DFT results

[DFT-PBEsol] Fe (Im-3m), in shear on (112) along [11-1], other stresses relaxed (remark: past the first instability in PBEsol): smallest iron–iron separation at maximum stress between atoms that were neighbours at zero strain = 2.36 angstrom, maximum Fe-Fe distance at maximum stress among pairs that are neighbors at zero strain = 3.08 angstrom